{"compound": "BaMg5Sb4", "space_group": "P-3m1, No. 164", "method": "r²SCAN+rVV10", "electron mass (in the ab plane) [m_e]": 0.26, "electron mass (along c) [m_e]": 0.68}
{"compound": "FePt7Cu4", "space_group": "C2/m, No. 12", "method": "r²SCAN", "volume [Å³/atom]": 14}